Relaxed structures from a DFT study of the etch step (*O)SiF3 + F(g) → *O• + SiF4(g) (F• breaking the last Si-O back bond, from the Si side; once the site has reacted with 1 HF) on α-quartz SiO2(0001) with 9.7 F per nm²

They can include metastable forms and reference structures, such as a clean host or a free molecule. Learned potentials proposed many of the starting structures, and made any amorphous part.

A slab (F16H15O70Si35, net moment 1 μB), relaxed in r2SCAN+rVV10 with the first 56 atoms held:
136
Lattice="12.8783 0 0 -6.4392 11.153 0 0 0 25" pbc="T T F"
O 4.898 0.035 6
H 0.004 0.703 6.009
O 0.299 1.628 6
H 8.283 2.296 6.009
O 8.578 3.221 6
H 3.683 3.89 6.009
O 3.978 4.815 6
H -0.916 5.483 6.009
O -0.621 6.408 6
H 7.363 7.076 6.009
O 7.658 8.001 6
H 2.764 8.669 6.009
O 3.058 9.595 6
H -1.836 10.263 6.009
H 6.634 0.006 6.192
H 2.035 1.599 6.192
H 10.314 3.192 6.192
H 5.714 4.786 6.192
H 1.115 6.379 6.192
H -3.484 7.972 6.192
H 4.794 9.565 6.192
O 7.541 0.274 6.441
O 2.942 1.867 6.441
O -1.658 3.46 6.441
O 6.621 5.053 6.441
O 2.022 6.647 6.441
O -2.578 8.24 6.441
O 5.701 9.833 6.441
Si 4.106 0.968 7.098
Si -0.493 2.562 7.098
Si 7.786 4.155 7.098
Si 3.187 5.748 7.098
Si -1.413 7.341 7.098
Si 6.866 8.935 7.098
Si 2.267 10.528 7.098
O 9.677 0.513 7.697
O 5.077 2.107 7.697
O 0.478 3.7 7.697
O 8.757 5.293 7.697
O 4.157 6.887 7.697
O -0.442 8.48 7.697
O -5.042 10.073 7.697
O -0.869 1.538 8.291
O 7.41 3.131 8.291
O 2.81 4.724 8.291
O -1.789 6.317 8.291
O 6.49 7.911 8.291
O 1.891 9.504 8.291
O -2.709 11.097 8.291
Si 10.744 0.739 8.89
Si 6.144 2.333 8.89
Si 1.545 3.926 8.89
Si -3.054 5.519 8.89
Si 5.225 7.113 8.89
Si 0.625 8.706 8.89
Si -3.974 10.299 8.89
O 6.629 0.92 9.496
O 2.045 2.526 9.515
O 10.332 4.111 9.487
O 5.725 5.702 9.487
O 1.124 7.298 9.492
O -3.48 8.888 9.495
O 4.794 10.474 9.479
O 10.057 1.58 10.09
O 5.447 3.169 10.087
O 0.841 4.77 10.081
O 9.13 6.354 10.089
O 4.494 7.938 10.068
O -0.081 9.543 10.084
O -4.664 11.146 10.079
Si 1.721 1.476 10.706
Si 10.014 3.077 10.688
Si 5.397 4.667 10.683
Si 0.796 6.262 10.688
Si -3.823 7.849 10.687
Si 4.433 9.433 10.664
Si -0.133 11.035 10.692
O 2.954 9.713 11.243
O 4.847 0.146 11.33
O 0.255 1.744 11.317
O 8.545 3.348 11.295
O 3.933 4.933 11.302
O -0.671 6.543 11.304
O 7.58 8.103 11.28
O 7.386 0.083 11.876
O 2.815 1.659 11.89
O -1.778 3.276 11.87
O 6.49 4.859 11.857
O 1.888 6.453 11.866
O -2.743 8.053 11.881
O 5.481 9.596 11.87
Si 6.847 8.965 12.45
Si 4.126 0.973 12.516
Si -0.479 2.558 12.504
Si 7.806 4.169 12.475
Si 3.205 5.761 12.487
Si -1.415 7.36 12.484
Si 2.268 10.523 12.462
O -5.148 10.217 12.925
H -4.193 10.137 13.004
O 9.697 0.492 13.059
O 0.512 3.676 13.118
O 8.775 5.309 13.078
O 4.188 6.892 13.084
O -0.443 8.5 13.092
O 5.091 2.096 13.152
O -0.891 1.567 13.705
O 7.435 3.157 13.673
O 2.826 4.756 13.691
O -1.79 6.361 13.692
O 6.513 7.964 13.676
O 1.911 9.497 13.657
O -2.706 11.068 13.689
Si 10.788 0.652 14.235
Si -3.012 5.487 14.248
Si 5.318 7.056 14.226
Si 0.7 8.62 14.223
Si 6.254 2.259 14.261
Si 1.642 3.839 14.253
F 6.838 0.846 14.631
F 2.25 2.44 14.649
F 5.894 5.642 14.615
F 1.236 7.199 14.624
F 10.414 4.089 14.71
F 4.91 10.4 14.656
F -2.762 9.077 15.237
Si -2.946 10.645 15.223
F 10.116 1.286 15.496
F 1.018 4.45 15.548
F 9.211 6.185 15.484
F 4.678 7.662 15.515
F 0.096 9.273 15.51
F 5.657 2.891 15.557
F -4.389 10.969 15.704
F 4.527 0.195 16.151
F -3.133 8.868 17.449
